{"formula": "Al₃Ti", "sg": "I4/mmm", "case": "chemical (antisite) disorder, D0₂₂, long-range order parameter S = 0.50 (S = 1 fully ordered, S = 0 random), ferromagnetic starting moments", "xc": "DFT-PBEsol", "remark": "a cell changed shape, which a film might not allow; relaxed without spin", "minimum Ti–Ti nearest-neighbor distance [Å]": 2.74, "closest Ti···Al contact [Å]": 2.68, "minimum Al–Al nearest-neighbor distance [Å]": 2.66}